DFT results

compound & symmetry & system & theory & result \\
\hline
ZrTi$_{3}$Nb$_{3}$ & P2$_{1}$/m, monoclinic & (110)-oriented surface, film thickness 7.7 Å & rMS-RPBEl & density of states within about 0.2 eV of the Fermi level 1.350 states/eV per atom \\
HfZrCo$_{2}$Zn & Imm2, orthorhombic & - & PET-OMat-S (machine-learned potential) & energy of mixing from Hf2Co2Zn and Zr2Co2Zn in the Immm structure 1.272 meV/atom \\